First-principles data

| Compound | Theory | Remark | Result |
|---|---|---|---|
| I4_1/amd TiO2(112)/I-42d CuBSe2(101) | r2SCAN+rVV10 | - | ideal work of separation (W_sep) 0.440 J m-2; minimum interfacial distance 1.41 Å; potential step due to the interface dipole -0.00280 eV |
| Fm-3m NaCl(100) on P-3m1 Nd2O2Se(01-11), fit 2 | r2SCAN+rVV10 | - | ideal work of separation (W_sep) 0.525 J m-2; minimum interfacial distance 2.32 Å; potential step due to the interface dipole -0.323 eV |
| Fm-3m CaO(100)/I4/mmm SrO2(001) | r2SCAN+rVV10 | - | ideal work of separation (W_sep) 1.25 J m-2; minimum interfacial distance 2.23 Å; potential step due to the interface dipole -0.751 eV |
| Fm-3m CdF2(111)/C2/c Bi2Ti4O11(20-1) | r2SCAN+rVV10 | - | ideal work of separation (W_sep) 0.550 J m-2; minimum interfacial distance 2.16 Å; potential step due to the interface dipole 0.216 eV |
| P21/m V2O5(001) on Fm-3m SnF3(111) | r2SCAN+rVV10 | - | ideal work of separation (W_sep) 0.137 J m-2; minimum interfacial distance 2.66 Å; potential step due to the interface dipole 0.167 eV |
| Fm-3m HfC(100)/Pm-3m ScPt3(100) | r2SCAN+rVV10 | - | ideal work of separation (W_sep) 3.11 J m-2; minimum interfacial distance 2.14 Å; interfacial contact potential -1.16 eV |
| Pm-3m RuAl(100)/F-43m CdS(100), lattice match 2 | r2SCAN+rVV10 | this method failed a lab check: work of separation | ideal work of separation (W_sep) 3.24 J m-2 |
| P2_1/c LaVO4(001)/P2_1/m PbTi3O7(001) | r2SCAN+rVV10 | - | ideal work of separation (W_sep) 1.24 J m-2; minimum interfacial distance 1.93 Å; potential step due to the interface dipole -0.739 eV |
| I4/mmm PbF4(001) on P21/c Ag2SiS3(001) | r2SCAN+rVV10 | - | ideal work of separation (W_sep) 0.591 J m-2; minimum interfacial distance 2.22 Å; potential step due to the interface dipole 3.41 eV |
| R-3m CdCl2(0001) on P-4m2 HgCdTe2(100) [zincblende (110)], fit 3 | r2SCAN+rVV10 | - | ideal work of separation (W_sep) 0.148 J m-2; minimum interfacial distance 3.68 Å; potential step due to the interface dipole -0.000785 eV |
| P-6m2 NbN(10-10)/Pnma Nb2C(011) | r2SCAN+rVV10 | - | ideal work of separation (W_sep) 2.36 J m-2; minimum interfacial distance 2.00 Å; interfacial contact potential 1.60 eV |
| Fm-3m AgBr(100) on P63/mmc CuScO2(11-20) | r2SCAN+rVV10 | - | ideal work of separation (W_sep) 0.829 J m-2; minimum interfacial distance 2.52 Å; potential step due to the interface dipole 0.877 eV |